DFT results

Q: What does DFT-r2SCAN give for Fe₄LaSi₂ [P4₂/mnm, No. 136]?
A: The total magnetic moment per atom is 1.39 Bohr magnetons per atom.

Q: What does DFT-r2SCAN give for NaIO3 [R3c]?
A: The total magnetic moment per atom is 0.00 Bohr magnetons per atom.

Q: What does r²SCAN+rVV10 give for CuSb₂ [Pnnm, No. 58]?
A: The total magnetic moment per atom is 0.00 Bohr magnetons per atom.

Task: estimate the r²SCAN+rVV10 result for CrAlScFeTe₆ [P-31c, No. 163].
Answer: total magnetic moment per atom 0.00 Bohr magnetons per atom

Q: What does DFT-r2SCAN give for SrLaAl [Pnma]?
A: The total magnetic moment per atom is 0.00 Bohr magnetons per atom.

Task: estimate the DFT-r2SCAN result for ReTaB [P-62m, No. 189].
Answer: total magnetic moment per atom 0.00 Bohr magnetons per atom

Task: estimate the DFT-r2SCAN result for Mn₃TaZr₃ [P6mm, No. 183].
Answer: total magnetic moment per atom 0.34 Bohr magnetons per atom

Task: estimate the r²SCAN+rVV10 result for V₂NbLaSe₅ [P1, No. 1].
Answer: total magnetic moment per atom 0.00 Bohr magnetons per atom

Task: estimate the DFT-r2SCAN result for NiCuCaTe₃ [P3, No. 143] (remark: the magnetic order is undecided).
Answer: total magnetic moment per atom 0.02 Bohr magnetons per atom

Task: estimate the DFT-r2SCAN result for Ir₃O₅ [Pmn2₁, No. 31] (remark: the magnetic order is undecided).
Answer: total magnetic moment per atom 0.00 Bohr magnetons per atom

Q: What does DFT-r2SCAN give for MoW₇ [Im-3m, No. 229]?
A: The total magnetic moment per atom is 0.00 Bohr magnetons per atom.

Q: What does r²SCAN+D4 give for CrCuF₈ [I4/m, No. 87] (remark: the magnetic order is undecided)?
A: The total magnetic moment per atom is 0.10 Bohr magnetons per atom.

Q: What does r²SCAN+U give for MgMnScO4 [P4122]?
A: The total magnetic moment per atom is 0.00 Bohr magnetons per atom.

Q: What does DFT-r2SCAN give for OsNa₂F₇ [Pnna, No. 52] (remark: the magnetic order is undecided)?
A: The total magnetic moment per atom is 0.00 Bohr magnetons per atom.

Task: estimate the r²SCAN+U result for Cr2VO5 [C2/c].
Answer: total magnetic moment per atom 0.00 Bohr magnetons per atom

Q: What does r²SCAN+rVV10 give for GeSbSe₄ [R-3m, No. 166]?
A: The total magnetic moment per atom is 0.00 Bohr magnetons per atom.

Q: What does DFT-HSE06 give for MnInGaAlO6 [P3m1] (remark: the magnetic order is undecided)?
A: The total magnetic moment per atom is 0.13 Bohr magnetons per atom.

Task: estimate the r²SCAN+rVV10 result for CoCr₂VAs₃ [C2/m, No. 12] (remark: the magnetic order is undecided).
Answer: total magnetic moment per atom 0.31 Bohr magnetons per atom

Task: estimate the r²SCAN+rVV10 result for CaMg2Se3 [I4/mmm].
Answer: total magnetic moment per atom 0.00 Bohr magnetons per atom

Q: What does r²SCAN+U+rVV10 give for CoSbF₆ [P1, No. 1]?
A: The total magnetic moment per atom is 0.00 Bohr magnetons per atom.

Task: estimate the DFT-r2SCAN result for FeV₂C₂ [I4/mmm, No. 139].
Answer: total magnetic moment per atom 0.00 Bohr magnetons per atom

Q: What does DFT-r2SCAN give for Mn3PtS6 [C2/m]?
A: The total magnetic moment per atom is 0.00 Bohr magnetons per atom.

Q: What does DFT-r2SCAN give for Zr₂InSiN₅ [P2/c, No. 13]?
A: The total magnetic moment per atom is 0.00 Bohr magnetons per atom.

Task: estimate the DFT-r2SCAN result for ZnRhW₂ [P4mm, No. 99].
Answer: total magnetic moment per atom 0.00 Bohr magnetons per atom